{"compound": "CsCl-type CsBr", "space_group": "Pm-3m", "method": "revTPSS", "unit cell dimension a [Å]": 4.329, "lab value": "a = 4.29 Å (CsCl type (B2), 298 K)"}